DFT results

Sn interface diffusion at the Cu(111) ∥ α-Al2O3(0001) CSL interface (Al-terminated), commensurate 13:4 interface supercell, rotated 13.9°, Al2O3 strained -4.2%/-4.2% by r2SCAN meta-GGA (remark: this method missed its lab check; an idealized interface; metastable, as the host can rebuild around the defect; may depend on the cell's width; the cell's two interfaces act on each other across the thin layer) → barrier to tin migration by an interstitial or interstitialcy mechanism along [-101] 1.71 eV, barrier to tin migration by an interstitial or interstitialcy mechanism along [1-21] 1.71 eV